First-principles data

With DFT (r2SCAN), we obtain for La3Rh7Pt2 in R-3m a lightness (L*) of 82, a colour parameter a* of 2, a CIE 1976 b* coordinate of 3 and a colour coordinate C* (CIELAB) of 4.
With DFT (r2SCAN), we obtain for Ir₆MgSc₅ in Immm, No. 71 a position of the reflectivity dip of 410 nm and a reflectance at the dip of 30 %.
With DFT (r2SCAN), we obtain for AlHf₄Si₄ in C2/m, No. 12 an elastic modulus c44 of 134 GPa, an elastic modulus c55 of 77.5 GPa, an elastic modulus c66 of 106 GPa, an elastic modulus c15 of 17.5 GPa, an elastic modulus c25 of -7.6 GPa and an elastic modulus c35 of 14.9 GPa.
Calculations on GeLaPt₃ in I4mm, No. 107 with DFT (r2SCAN) yield a free-carrier plasma energy without interband screening of 3.66 eV, a smallest eigenvalue of the unscreened plasma frequency tensor of 3.30 eV, a lowest volume plasmon energy Ep of 13.66 eV, a solar-weighted absorptance of an optically thick sample of 43 %, a daylight transmission at 10 nm thickness of 23 % and a hyperbolic bandwidth of 0.00 eV.
With r2SCAN+rVV10 shifted to the HSE06 gap, we obtain for KNa₂RbS₂ in P4mm, No. 99 an energy at which direct absorption first reaches 1 per micrometre of 3.58 eV, a computed excess of the optical onset over the energy gap of 0.08 eV, an energy at which direct absorption first reaches 10 per micrometre of 4.46 eV, a linear absorption coefficient (direct transitions, 589 nm) of 0.00 per μm and an ideal solar cell efficiency η (thickness L = 0.5 μm, direct absorption) of 0.9 %.
Calculations on Ag₂F₅RbZn in Immm, No. 71 with DFT (r2SCAN) yield an electron density-of-states effective mass of 0.48 m_e, a CB effective density of states at 300 K of 8.4e+18 cm⁻³, a splitting between the lowest and second-lowest conduction bands of 4.19 eV, a hole effective mass mp* of 4.2 m_e, a valence-band density-of-states effective mass of 8.6 m_e and an effective density of states in the valence band at 300 K of 6.4e+20 cm⁻³.
Calculations on NbTa₂Zn in P2₁/m, No. 11 with DFT (r2SCAN) yield a magnitude of the Zn quadrupole coupling constant of 7.08 MHz and a highest-frequency Zn NQR line of 1.89 MHz.
Calculations on ClNiO in Pmmn, No. 59 with r2SCAN+U+rVV10 yield a computed band gap of the insulating spin channel of 2.45 eV.
With DFT (r2SCAN), we obtain for Ac₄CuO₇ in C2/m, No. 12 a magnetic moment of 0.00 μB per atom.
With hybrid DFT (HSE06), we obtain for C₆H₁₁N₂O₄P in P-1, No. 2 a computed minimum vertical gap between the valence and conduction bands of 5.06 eV and a computed band gap in the presence of spin-orbit coupling of 4.86 eV.
With r2SCAN+U+rVV10, we obtain for Br₁₀Cu₃K₄ in I4/mmm, No. 139 a ρλ figure of merit along the worst transport axis of 771 ×10⁻¹⁶ Ω m² and a degree of transport spin polarisation of -3 %.
With DFT (r2SCAN), we obtain for Sc2Pd3Ga in P-3m1 an absorption cross section per unit volume of a small sphere in water from 400 to 700 nm of 25 μm²/μm³ and an absorption cross section per unit volume of a small sphere in water from 700 to 1350 nm of 5.8 μm²/μm³.
With DFT (r2SCAN), we obtain for P₄Re₃ in C2/m, No. 12 (remark: metallic, and in good metals electrons carry most of the heat) a K/μ of 1.30, a vl of 5.95 km s⁻¹, a S-wave velocity VS of 3.66 km s⁻¹, an average speed of sound of 4.04 km s⁻¹, a T_Debye of 493 K and a lower limit of lattice thermal conductivity of 1.2 W/m-K.
With r2SCAN+U+rVV10, we obtain for Br₁₄Mn₃Rb₆ in P3, No. 143 a computed band gap of 0.00 eV.
With r2SCAN+rVV10, we obtain for Cl₆InLi₂Sc in R-3, No. 148 a hole effective mass mh* in the (001) plane of 1.8 m_e and a hole eff. mass (c direction) of 0.65 m_e.
With DFT (r2SCAN), we obtain for Ge₄Pd₃SiSr₂ in P-4m2, No. 115 a ρλ figure of merit along the worst transport axis of 54.8 ×10⁻¹⁶ Ω m².